DFT results

monoclinic AgMo$_3$ (space group #10) | PET-OMat-S (machine-learned potential) | minimum optical phonon frequency ω$_{min}$ at the Γ point (imaginary modes negative): 63.49 cm⁻¹